Calculations on K(Cs) in Br5 Cs2 I1 Zr1 in I4mm, No. 107 (1 out of 8) with r2SCAN yield a ΔE_sub of 0.51 eV. Calculations on vanadium replacing Cr in Cr1 O5 P1 in Cc, No. 9 (1 out of 4) with r²SCAN+rVV10 (remark: doubtful: it includes the strain energy of another functional's geometry) yield a ΔE_sub of -2.31 eV. Calculations on Au(Ga) in 2H β-gallium(II) selenide (1 out of 16) with HSE06+D3(BJ) (remark: doubtful: it includes the strain energy of another functional's geometry) yield a ΔE_sub of 2.61 eV. With LDA, we obtain for Si(In) (next to 3 As and 1 Sb) in As1 Ga1 In3 Sb3 in R3m, No. 160 (1 out of 12) (remark: doubtful: it includes the strain energy of another functional's geometry) a ΔE_sub of 1.26 eV.